Simulation summary

## diamond-cubic germanium [Fd-3m], S_Ge–Vac_Ge complex, at the measured lattice, charge -1, spin 1/2, about Cs symmetry, nucleus: Ge with 4 Ge at 2.45 to 2.51 Å, 4.44 Å from the atom with the most spin, mean of 2 alike
r2SCAN on HSE06 geometries results
remark: probably depends on the cell's size; sensitive to the k-mesh; the isotropic part lacks core polarization
isotropic ⁷³Ge hyperfine coupling a: -8.48 MHz
axial ⁷³Ge hyperfine coupling b (A∥ = a + 2b): -0.90 MHz